Calculated properties

Formula	System	Theory	Result
monocation [Au(NH<sub>3</sub>)(H<sub>2</sub>O)]⁺ in water solution	linear coordination, spin singlet	ωB97M-V/SMD//B3LYP-D4 with no outer waters	Au-NH3 bond order (Wiberg) 0.47; Au–O(water) Wiberg bond order 0.28
[Au(NH<sub>3</sub>)<sub>2</sub>(H<sub>2</sub>O)<sub>2</sub>]3+ in water	square-planar geometry, singlet state	ωB97M-V/SMD//B3LYP-D4 with no outer waters	Au-NH3 bond order (Wiberg) 0.54; WBI_min(Au–OH2) 0.31; largest Au–water Wiberg bond order 0.32